First-principles data

## ZnTe, doped with 10^19.8 cm⁻³ P, grown at 1000 °C with anion share 0.18
r2SCAN results
log₁₀ of the hole density in cm⁻³: 19.80
log₁₀ of the concentration of compensating charges in cm⁻³: 15.38
log10 dopant solubility [cm^-3]: 20.47
dopant chemical potential relative to saturation: -0.391 eV